DFT results

* Au3Ag4 in Immm: DFT-r2SCAN E_form -0.1 eV per atom
* MgIrRuCoC in Pmmm: DFT (LDA) E_form -0.1 eV per atom
* Sr2NiF6 in P-3m1: DFT-HSE06 E_form -3.5 eV per atom
* BeHgMgS3 in Imm2, No. 44: DFT-HSE06 (remark: doubtful: it includes the strain energy of another functional's geometry) E_form -0.9 eV per atom
* NaFeF6 in R-3: MS1 E_form -2.0 eV per atom
* Al2BN2As in P3m1: DFT-PBEsol E_form -0.6 eV per atom
* Pt4Au2InGa in P4/mmm, No. 123: DFT (LDA) (remark: doubtful: it includes the strain energy of another functional's geometry) E_form -0.3 eV per atom
* Zn2CdPb4STe6 in Cm, No. 8: BLYP (remark: doubtful: it includes the strain energy of another functional's geometry) E_form -0.4 eV per atom
* Ba2CdB2O6 in R-3m, No. 166: vdW-DF-cx E_form -2.7 eV per atom
* Ta3Mo2CN4 in P3m1, No. 156: r²SCAN+SOC E_form -0.9 eV per atom
* platinum manganese (MnPt) in Amm2, No. 38: PET-OMat-S (machine-learned potential) (remark: not the ground state) E_form -0.2 eV per atom
* MgZn2O3 in I-4m2, No. 119: DFT-PBEsol E_form -1.9 eV per atom